| compound | symmetry | system | functional | remark | result |
|---|---|---|---|---|---|
| GaN (gallium nitride) | - | pair made of a N self-interstitial and a Ge-on-Ga substitution, ground-state configuration in each charge state | HSE06 | not checked against measurements | V_rel (q = 0) 10.9 Å3; biaxial strain coefficient of the formation energy, (001) plane, tensile strain positive, charge state q = 0 -229 meV/%; minimum ∂E_form/∂ε over orientations, uniaxial tension along [100] with lateral relaxation, charge state 0 -114 meV/%; highest slope of formation energy vs. tensile strain among defect orientations, uniaxial stress along [100], charge 0 -5 meV/% |
| GaP (gallium phosphide) | - | Sb-on-Ga substitution, ground-state configuration in each charge state | DD-r2SCAN | not checked against measurements | charge-state +1 relaxation volume, Fermi level pinned to the valence band edge 15.7 Å3; relaxation volume ΔV_rel of the +1 charge state, Fermi energy at the conduction band edge 12.8 Å3; strain derivative of the defect formation energy, dE_f/dε, for biaxial tension in the (001) plane, q = +1, EF at the VBM -102 meV/%; slope of defect formation energy vs. tensile strain, uniaxial stress along [110], charge +1, Fermi level at the valence band edge -50 meV/% |
| α-quartz SiO2 | P3221 | N on O's site next to interstitial Li, in its lowest form at each charge | r2SCAN | not checked against measurements | V_rel (q = 0) 11.6 Å3; biaxial strain coefficient of the formation energy, (001) plane, tensile strain positive, charge state q = 0 -60 meV/%; minimum ∂E_form/∂ε over orientations, uniaxial tension along [100] with lateral relaxation, charge state 0 -35 meV/%; highest slope of formation energy vs. tensile strain among defect orientations, uniaxial stress along [100], charge 0 -19 meV/% |
| zircon-type hafnium silicate | - | pair made of a P-on-Si substitution and a La-on-Hf substitution, ground-state configuration in each charge state | HSEsol | not checked against measurements | V_rel (q = 0) 15.2 Å3; biaxial strain coefficient of the formation energy, (001) plane, tensile strain positive, charge state q = 0 -370 meV/%; minimum ∂E_form/∂ε over orientations, uniaxial tension along [100] with lateral relaxation, charge state 0 -176 meV/%; highest slope of formation energy vs. tensile strain among defect orientations, uniaxial stress along [100], charge 0 -174 meV/% |